First-principles data

r2SCAN+rVV10 gives the (100) surface of Sc4NCl5 [C2/m] a specific surface energy of 0.25 J m⁻².

HSE06 hybrid DFT predicts that ordered Mg0.4Cd0.6Se [I-4m2] has an E_f of -1.02 eV per atom.

r2SCAN meta-GGA predicts that NiTa2O6 (nickel tantalate) [P42/mnm] has a volumetric mass density of 8.45 g/cc, an energy above the convex hull of competing phases of -32 meV per atom and a cohesion energy of 6.87 eV per atom.

r2SCAN+rVV10 predicts that thorite (thorium(IV) silicate) has a volumetric mass density of 6.70 g/cc, an energy above the convex hull of competing phases of -17 meV per atom and a cohesion energy of 7.43 eV per atom. In experiments on ThSiO4 (I41/amd), the density is 6.7 g/cm³ (thorite).

r2SCAN meta-GGA predicts that NaCl-type tin monoarsenide has a volumetric mass density of 6.76 g/cc, an energy above the convex hull of competing phases of 26 meV per atom, a cohesion energy of 3.09 eV per atom and a DOS at E_F of 0.31 per eV per atom.

r2SCAN+U gives the magnesium tungsten oxide Mg3WO6 [R-3] a bulk modulus of 146 GPa.

G0W0 with the Wannier-Mott model (from r2SCAN) gives GaAlSb2 [R3m] a G0W0-BSE energy of the first direct exciton of 1.09 eV.

r2SCAN meta-GGA predicts that calcium ferrite-type magnesium aluminium oxide [Pnma] (remark: the crystal is unstable) has an energy liberated by reaction with solid H2O of 0.46 eV per molecule.

r2SCAN+rVV10 predicts that AuTl2Bi intermetallic [Cmcm] has a modulus of rigidity (G) of 7 GPa and an E of 19 GPa.

r2SCAN meta-GGA gives SrAlSiN3 [P21] a bulk modulus of 172 GPa.

r2SCAN+U gives MoGdO4Cl [C2/m] a modulus of rigidity (G) of 21 GPa and an E of 58 GPa.

r2SCAN+rVV10, Reuss's bound at 300 K predicts that the bismuth tin selenide Bi2Sn4Se7 [C2/m] has a r2SCAN-calculated K_Reuss at 300 K of 31.5 GPa.

r2SCAN meta-GGA gives Ti4Fe [I4/m] a modulus of rigidity (G) of 48 GPa and an E of 126 GPa.

r2SCAN meta-GGA gives the (100) surface of La3Mg7Sn4 [C2/m] a specific surface energy of 0.86 J m⁻².

a fit to the RPA's screening (on r2SCAN's bands) gives ordered AlSb0.125As0.875 [F-43m] an inverse screening length of 1.17 Å⁻¹.

r2SCAN meta-GGA gives a (131) slab of zirconium gold sulfide Zr3AuS [Cmcm] a specific surface energy of 1.45 J m⁻².

r2SCAN meta-GGA predicts that Ga2Cu2Te3Se [C2] has a volumetric mass density of 5.84 g/cc, an energy above the convex hull of competing phases of 12 meV per atom and a cohesion energy of 3.24 eV per atom.

r2SCAN meta-GGA predicts that OsAl2 intermetallic [I4/mmm] has an E_f of -0.63 eV per atom.

r2SCAN meta-GGA predicts that the lanthanum gallium germanide La2Ga2Ge3 [C2/m] has a degree of cancellation of the positive thermal expansivity contribution by negative-γ phonon modes at T = 300 K (r2SCAN meta-GGA) of 0.00 % and a mean linear thermal expansion coefficient at 300 K within the full quasi-harmonic approximation (r2SCAN) of 14.0 10⁻⁶/K.

r2SCAN+rVV10 gives HgAg2GeSeS3 [Pc] a modulus of rigidity (G) of 13 GPa and an E of 36 GPa.

time-dependent r2SCAN gives hexagonal GaNiMn [P63/mmc] an energy of the dominant peak in the electron energy-loss spectrum from time-dependent DFT of 19.5 eV.

r2SCAN+rVV10 gives GeSeS [P21/c] a lattice thermal conductivity along the most conductive direction at 300 K (BTE, r2SCAN) of 4.11 W/m-K.

r2SCAN meta-GGA predicts that Pr2C2Te [C2/c] (remark: 4f moments left out) has a magnetic moment per atom of 0.00 μB/atom.

r2SCAN meta-GGA gives a (001) slab of scandium zirconium nitride ScZr2N3 [I4/mmm] a specific surface energy of 1.47 J m⁻².

r2SCAN, static, by perturbation theory gives BaSiTeO6 [P312] a maximum static SHG coefficient for parallel polarizations of 2.87 pm/V and a static Kurtz–Perry effective NLO coefficient d_KP of 1.984 pm/V.

HSE06 hybrid DFT predicts that PbGe4O9 [C2] has a computed band gap of 5.30 eV.

anisotropic Eliashberg theory in r2SCAN gives Sc3SeS2 [P-3m1] (spin-orbit: if heavy) an anisotropic Eliashberg T_c (r2SCAN, with any spin-orbit correction) of 7.4 K.

r2SCAN+rVV10 predicts that the (100) surface of Ca3PN [Pm-3m] (remark: may be polar) has a specific surface energy of 1.17 J m⁻².

r2SCAN meta-GGA predicts that the lutetium magnesium chromium sulfide LuMgCrS4 [Imma] has a magnetic moment per atom of 0.00 μB/atom.

HSE06 hybrid DFT predicts that the calcium actinium silicide Ca3Ac2Si4 [P21/c] has a computed minimum direct band gap of 0.54 eV.

a fit to the RPA's screening (on r2SCAN's bands) gives ZnCu2SiTe2S2 [C2] an inverse screening length of 1.25 Å⁻¹.

r2SCAN+rVV10 predicts that CdInSbTe [Cc] has a volumetric mass density of 5.68 g/cc and a cohesion energy of 2.63 eV per atom.